Cs2UO4 [I4/mmm], Cs migration by the interstitial mechanism, charge: 1, path: the easiest by r2SCAN on a learned potential's paths → migration energy barrier 0.12 eV
Mg2Ni3Si Laves phase, migration of the Ni interstitial, path: the easiest by r2SCAN on a learned potential's paths → migration energy barrier 0.31 eV